Computed values

DFT (r2SCAN) gives a (001)-oriented surface of Co<sub>7</sub>Ge<sub>2</sub> (cobalt germanide) (C2/m, No. 12) (slab: large) an adsorption energy of F by r2SCAN of -0.01 eV.

DFT (r2SCAN) gives the (11-21) surface of FePdP (P-62m) (slab: large) an adsorption energy of F by r2SCAN of -0.82 eV.

DFT (r2SCAN) predicts that the (311) surface of TiIr2 (Cmmm) (slab: large) has an adsorption energy of F by r2SCAN of -1.90 eV.

DFT (r2SCAN) predicts that a (001)-oriented surface of Mo<sub>2</sub>Pd intermetallic (C2/m, No. 12) has an adsorption energy of F by r2SCAN of -0.06 eV.

DFT (r2SCAN) predicts that a (312)-oriented surface of NbSi<sub>2</sub> (niobium silicide) (C222, No. 21) (slab: large) has an adsorption energy of F by r2SCAN of -1.93 eV.

DFT (r2SCAN) predicts that a (001)-oriented surface of Sb1 Si1 Ti1 (P4/nmm, No. 129) (slab: large) has an adsorption energy of F by r2SCAN of -0.39 eV.

DFT (r2SCAN) gives a (001)-oriented surface of B11 TiAg (P4/nmm, No. 129) (slab: large) an adsorption energy of F by r2SCAN of -0.55 eV.

DFT (r2SCAN) gives the (10-14) surface of ZrMoC2 (R-3m) (slab: large) an adsorption energy of F by r2SCAN of -1.74 eV.

DFT (r2SCAN) gives a (110)-oriented surface of LaCu<sub>3</sub>O<sub>4</sub> (lanthanum copper oxide) (Pm-3n, No. 223) an adsorption energy of F by r2SCAN of -0.39 eV.

DFT (r2SCAN) gives the (001) surface of TiHg (P4/nmm) (slab: large) an adsorption energy of F by r2SCAN of -0.14 eV.

DFT (r2SCAN) gives a (100)-oriented surface of FeRuIrGe (iron ruthenium iridium germanide) (P4/nmm, No. 129) an adsorption energy of F by r2SCAN of -0.51 eV.

DFT (r2SCAN) gives the (001) surface of Ti3BeGe4Sb2 (P4/nmm) (slab: large) an adsorption energy of F by r2SCAN of -0.40 eV.